Calculated properties

r²SCAN run on Cu4La (space group I-4m2) finished: root-mean-square Fermi velocity = 2.29 10⁵ m/s, plasma frequency along a = 1.82 eV, plasma frequency along b = 1.82 eV, plasma frequency along c = 1.88 eV
r²SCAN run on Mn3Co4Sn (space group I4/mmm) finished: root-mean-square Fermi velocity = 2.19 10⁵ m/s, plasma frequency along a = 2.76 eV, plasma frequency along b = 2.76 eV, plasma frequency along c = 3.00 eV
r²SCAN run on Al4Mo2Hf (space group I4/mmm) finished: root-mean-square Fermi velocity = 3.98 10⁵ m/s, plasma frequency along a = 3.18 eV, plasma frequency along b = 3.18 eV, plasma frequency along c = 3.50 eV
r²SCAN run on B2 RhGa (space group Pm-3m) finished: root-mean-square Fermi velocity = 7.08 10⁵ m/s, plasma frequency along a = 5.32 eV, plasma frequency along b = 5.32 eV, plasma frequency along c = 5.32 eV
r²SCAN run on Cu2Th (space group P6/mmm) finished: root-mean-square Fermi velocity = 5.29 10⁵ m/s, plasma frequency along a = 5.22 eV, plasma frequency along b = 5.22 eV, plasma frequency along c = 3.95 eV
r²SCAN run on Co4Al3Si (space group P4/mmm) finished: root-mean-square Fermi velocity = 5.37 10⁵ m/s
r²SCAN run on GaMnIr2 (space group Fm-3m) finished: root-mean-square Fermi velocity = 4.85 10⁵ m/s, plasma frequency along a = 3.45 eV, plasma frequency along b = 3.45 eV, plasma frequency along c = 3.45 eV
r²SCAN run on Al5Ag5Ba2 (space group Cmmm) finished: root-mean-square Fermi velocity = 6.57 10⁵ m/s, plasma frequency along a = 4.51 eV, plasma frequency along b = 4.05 eV, plasma frequency along c = 4.18 eV
r²SCAN run on Al3Co2 (space group P-3m1) finished: root-mean-square Fermi velocity = 4.04 10⁵ m/s
r²SCAN run on Mn3Co4Si (space group R-3m) finished: root-mean-square Fermi velocity = 2.37 10⁵ m/s, plasma frequency along a = 2.87 eV, plasma frequency along b = 2.87 eV, plasma frequency along c = 2.37 eV
r²SCAN run on Al5Cu2Th (space group Immm) finished: root-mean-square Fermi velocity = 6.12 10⁵ m/s, plasma frequency along a = 4.45 eV, plasma frequency along b = 4.09 eV, plasma frequency along c = 4.40 eV
r²SCAN run on Al2Mn3Ge (space group Cmmm) finished: root-mean-square Fermi velocity = 4.20 10⁵ m/s, plasma frequency along a = 3.72 eV, plasma frequency along b = 3.14 eV, plasma frequency along c = 4.15 eV
r²SCAN run on Ni3Y4Ge (space group Pmm2) finished: root-mean-square Fermi velocity = 3.05 10⁵ m/s, plasma frequency along a = 3.25 eV, plasma frequency along b = 3.45 eV, plasma frequency along c = 1.70 eV
r²SCAN run on Ir7Mn4Ge6 (space group Im-3m) finished: root-mean-square Fermi velocity = 3.56 10⁵ m/s, plasma frequency along a = 2.60 eV, plasma frequency along b = 2.60 eV, plasma frequency along c = 2.60 eV
r²SCAN run on Al7Cu5U (space group Imm2) finished: root-mean-square Fermi velocity = 4.48 10⁵ m/s, plasma frequency along a = 3.82 eV, plasma frequency along b = 3.19 eV, plasma frequency along c = 2.88 eV
r²SCAN run on AlNiCe (space group P-62m) finished: root-mean-square Fermi velocity = 2.08 10⁵ m/s, plasma frequency along a = 1.50 eV, plasma frequency along b = 1.50 eV, plasma frequency along c = 2.66 eV